First-principles data

According to r2SCAN meta-GGA, Y6ScZn2 (C2/m, #12) has a size of the Zn NMR quadrupolar coupling C_Q of 2.27 MHz and a highest Zn NQR frequency of 0.599 MHz.

According to r2SCAN meta-GGA, Ca2MnB10 (Pbam, #55) has a size of the Mn NMR quadrupolar coupling C_Q of 63.5 MHz and a highest Mn NQR frequency of 18.7 MHz.